Calculated properties

| compound | symmetry | functional | remark | electron effective mass m* [m_e] |
|---|---|---|---|---|
| ordered Rb1.5K0.5CuAs | Pm | r2SCAN | - | 0.33 |
| ordered Rb0.5Na2.5As | P3m1 | r2SCAN | doubtful: the gap is so narrow that the bands may be inverted | 0.09 |